Calculated properties

1. an O vacancy with added N near the interface of amorphous Al2O3 on amorphous InGaZnO4, 6.4 Å into the amorphous InGaZnO4 from interface 1: TASK (remark: one site in one model; a metastable level in HSE06; the glass itself may hold the carrier; includes a wider rearrangement of the stack; its depth differs with its charge; the same calculation in HSE06 missed its lab check) defect level (+2/+1) above E_V of a-InGaZnO₄ 1.50 eV, defect level (+1/0) above E_V of a-InGaZnO₄ 1.95 eV
2. gaseous GeH(CF3), name: hydrido(trifluoromethyl)germanium: binary-encounter-Bethe (BEB) theory on Hartree-Fock orbitals with an ωB97M-V threshold (remark: not checked against measurements) ionization rate constant K_iz for Maxwellian electrons at T_e = 2 eV 1.7e-16 m³/s, ionization rate constant K_iz for Maxwellian electrons at T_e = 3 eV 1.3e-15 m³/s, ionization rate constant K_iz for Maxwellian electrons at T_e = 5 eV 8.3e-15 m³/s, ionization rate constant K_iz for Maxwellian electrons at T_e = 10 eV 4.5e-14 m³/s
3. zinc-blende Ge₀.₅Si₀.₅ [F-43m], N at an interstitial site, ordered approximant, net defect charge -1 e, e-ph scattering omitted: PBEsol (partly with r2SCAN force constants) + T-matrix and Boltzmann transport (remark: the same calculation in r2SCAN missed its lab check on dopants that give free carriers; from a small supercell, whose images affect the defect strongly; the real, disordered material conducts heat much less well) defect density threshold for 10% suppression of κ_ph at T = 300 K 2e+18 per cm³, defect density threshold for 50% suppression of κ_ph at T = 300 K 4.1e+19 per cm³
4. NaCl-type MgO–BeO superlattice with (001) orientation, 2 and 1 cation planes in turn, stress-free, space group Cc, pseudocubic axes a ≤ b, single domain at 0 K and fixed strain: r2SCAN+rVV10 with PBEsol's Born charges and ε∞ (remark: not checked against measurements; the rock-salt cell is probably only metastable; functionals give different forms of the rock-salt cell; functionals disagree over twofold along one direction; functionals give different space groups; r2SCAN+rVV10 misses the rise in permittivity seen in real (Be,Mg)O films) average static permittivity ⟨ε_s⟩ 8.99, out-of-plane static dielectric constant 9.52, total (electronic + ionic) dielectric constant along a 8.25, b-axis static k value 9.18, static permittivity ε_c 9.54
5. low-density amorphous InGaZnO₄ (5.24 g/cm³), O atom (bonded to 3 In and 1 Zn; 3.84 Å from the defect) at interstitial H (charge -1; as H on metal; nearest metals In at 1.8 Å, In at 2.9 Å, Zn at 3.3 Å, In at 3.4 Å and Zn at 3.5 Å): r2SCAN (remark: not checked against measurements; a learned potential made the glass; usually not the lowest form at this charge; without the cell's charged background, about 0.2 eV higher per unit of positive charge; with the core hole its sign may differ) initial-state O 1s binding energy relative to the average for oxygen in the defect-free film 0.02 eV, O 1s binding energy shift in the initial-state approximation, relative to the same atom without the defect -0.25 eV
6. Si dangling bond back-bonded to three O atoms near the Si(001)/SiO₂ interface, model 4, 3.3 Å into the amorphous SiO2 from interface 1, total charge 0, reaction: Si• + H2 → Si-H + H: LC-ωPBE + transition-state theory with a kT/h prefactor (remark: one path at one site in one model; the same calculation in HSE06 missed its lab check) log10(k_f/s⁻¹) with zero-point energy correction at 125 °C 7.2, log10(k_f/s⁻¹) with zero-point energy correction at 400 °C 9.7
7. CuAl2 [I4/mcm], S migration by the interstitial mechanism: r2SCAN+rVV10 on rescaled r2SCAN geometries (remark: not checked against measurements) E_m (3D diffusion, without ZPE) 2.13 eV, 3D diffusion barrier with r2SCAN zero-point correction 2.11 eV
8. Hf₀.₅Zr₀.₅O₂, tetragonal, S.G. P42/nmc, 18.8% of cation sites occupied by Si, σ = 0, single SQS configuration, Hf₁₃Zr₁₃Si₆O₆₄: HSE06 (remark: the same calculation in r2SCAN+rVV10 missed its lab check; the tetragonal cell is distorted, and is tetragonal only on average; the cell is held, and may deform if free) average clamped static dielectric constant 23.7, minimum principal value of the static relative permittivity tensor at fixed strain 18.3, intermediate principal static κ at fixed strain 21.6, maximum principal value of the clamped static dielectric tensor (constant strain) 31.2
9. Si, H at an interstitial site, charge 0, spin 1/2, about D3d symmetry, nucleus: Si with 4 Si at 2.36 Å, 6.68 Å from the atom with the most spin, mean of 6 alike: HSE06 (remark: this charge is never the stable one; probably depends on the cell's size; rough, as it's sensitive to the k-mesh; the isotropic part lacks core polarization) smallest-magnitude principal value of the ²⁹Si hyperfine tensor -6.92 MHz, ²⁹Si principal hyperfine coupling constant (intermediate in magnitude) -6.93 MHz, ²⁹Si A-tensor eigenvalue of greatest magnitude -6.97 MHz
10. amorphous SiO₂ with 4.1×10¹⁴ OH/cm², reaction O-H* + HfCp(OMe)3 → O-Hf(OMe)3* + CpH (HfCp(OMe)3 = (cyclopentadienyl)trimethoxohafnium), 1.45 nm² supercell, gas pressure 10 Pa: transition-state theory on HSE06-D3(BJ)//r2SCAN+rVV10 (remark: r2SCAN+rVV10 missed its lab check on sticking probabilities; one patch of a glass that a learned potential made; the adsorbed and transition states count from slightly different forms of the surface; the reference surface relaxed to a lower form; the slab has a lower form; with estimated vibrations) log10 of the net turnover frequency in s⁻¹ at 150 °C, neglecting competing reactions -3.4, log10 of the net turnover frequency in s⁻¹ at 250 °C, neglecting competing reactions -3.7, log10 of the net turnover frequency in s⁻¹ at 350 °C, neglecting competing reactions -4.0, log10 of the net turnover frequency in s⁻¹ at 450 °C, neglecting competing reactions -4.2
11. atomic N overlayer on the Co-Si co-terminated (110) face of CoSi₂, 1.21 nm² of surface per periodic cell: optB88-vdW//rev-vdW-DF2 (remark: not checked against measurements; the surface itself rearranges; lies above a mixture of thinner and denser layers in rev-vdW-DF2) adlayer formation energy per adsorbate at 7.4/nm², with gas-phase N₂ as the reference state -0.39 eV
12. Cl/NiAl(110), CsCl-type substrate, one adsorbed Cl atom per cell, surface cell area 93 Å²: r2SCAN + Boltzmann transport (remark: this method missed its lab check on pure metals) surface diffuseness 1 − p (0 = fully specular) 0.421, Δρ·d per surface, thick-film limit, averaged over current directions 5.83 μΩ cm nm, surface-scattering contribution to the resistivity–thickness product per surface, thick-film limit, current along [001] 5.00 μΩ cm nm, surface-scattering contribution to the resistivity–thickness product per surface, thick-film limit, current along [1-10] 6.65 μΩ cm nm, diffuse electron scattering cross section per defect 20.1 Å², Δ(ρt) relative to the clean surface, per defect per nm² 2.78 μΩ cm nm
13. unsupported (011) nanosheet comprising 8 cationic layers of orthorhombic Pca21-ZrO₂, polar direction c, N-for-O substitution on the positive side and F-for-O on the negative side, each at 1 per 38 Å²: r2SCAN+rVV10 (remark: not checked against measurements) interlayer spacing between cation layers 1 and 2 (numbered from the positively polarized surface) 1.202 angstrom, interlayer spacing between cation layers 2 and 3 (numbered from the positively polarized surface) 2.130 angstrom, interlayer spacing between cation layers 3 and 4 (numbered from the positively polarized surface) 1.710 angstrom, interlayer spacing between cation layers 4 and 5 (numbered from the positively polarized surface) 1.854 angstrom, interlayer spacing between cation layers 5 and 6 (numbered from the positively polarized surface) 1.755 angstrom, interlayer spacing between cation layers 6 and 7 (numbered from the positively polarized surface) 1.884 angstrom
14. single B-for-Ta substitution 4.2 Å under the terminating Si plane of TaSi₂(10-12), B does not stay on-site when relaxed: r2SCAN+rVV10 on rescaled rev-vdW-DF2 geometries (remark: the same calculation in rev-vdW-DF2 missed its lab check on pure metals; metastable, as the impurity lies lower away from the site) ΔE for host + BH₃(g) → host with B in place of one Ta + 3/2 H₂(g) + Ta(s) 4.08 eV
15. C_Te in free-standing monolayer GaTe: rev-vdW-DF2 thermodynamically stable charge state with the Fermi level at mid-gap 0.00 e
16. corundum (Al₂O₃), Au at an interstitial site, M_tot = 0 μ_B at q = +1, M_tot = 1 μ_B at q = 0, metastable state at q = +1: DD-r2SCAN (remark: one charge is never the lowest (negative U); such values missed their lab check) classical (Franck-Condon) emission energy for radiative electron capture at charge +1 1.80 eV, vertical photoionisation energy for electron release from charge state 0 4.86 eV, vertical transition energy for radiative hole capture, initial charge state 0 5.29 eV, vertical absorption energy for exciting a valence band electron to the defect at charge +1 8.35 eV